We ran HSE06+SOC on the Si1−xGex (x = 0.09375)/Si1−xGex (x = 0.5625) heterojunction grown on Si0.4375Ge0.5625(001) and found that its conduction band discontinuity ΔEc (positive if higher in the second layer) is 0.431 eV, its valence band discontinuity ΔEv (positive if higher in the first layer) is -0.250 eV, its calculated Eg(first layer) is 0.776 eV and its calculated Eg(second layer) is 0.958 eV.
When the BaxCa1−xSnO3 (x = 0.5)/BaxPb1−xHfO3 (x = 0.5) heterojunction grown on Ba0.5Pb0.5HfO3(001) is calculated with a dielectric-dependent hybrid+SOC (remark: this method failed a lab check: barrier for electrons), the conduction band discontinuity ΔEc (positive if higher in the second layer) is 1.879 eV.
We ran HSE06+SOC on MgSe0.9375Te0.0625/Hg0.375Mg0.625S0.9375Se0.0625 on InP(001) and found that its conduction band discontinuity ΔEc (positive if higher in the second layer) is -1.063 eV, its valence band discontinuity ΔEv (positive if higher in the first layer) is 0.114 eV, its calculated Eg(first layer) is 3.183 eV and its calculated Eg(second layer) is 2.234 eV.
We ran HSE06+SOC on the Si1−xGex (x = 0.90625)/Si0.6875Ge0.21875Sn0.09375 heterojunction grown on Ge(001) and found that its conduction band discontinuity ΔEc (positive if higher in the second layer) is -0.370 eV, its valence band discontinuity ΔEv (positive if higher in the first layer) is 0.292 eV, its calculated Eg(first layer) is 0.776 eV and its calculated Eg(second layer) is 0.699 eV.